First-principles data

SevenNet-l3i5 (machine-learned potential) gives cubic ordered GaSb0.75As0.25 in No. 215 (ε = +2% along [001], all other strain components zero) an energy relative to the unstrained structure of 1.968 meV atom⁻¹ and a uniaxial stress (tension positive) of 1.111 GPa.
PET-MAD-S 1.6 (machine-learned potential) predicts that tetragonal BaTiO3 in P4mm (+0.75% biaxial strain in the (100) plane) has an energy relative to the unstrained structure of 0.986 meV atom⁻¹ and an average of the two in-plane principal stresses (tension taken as positive) of 1.570 GPa.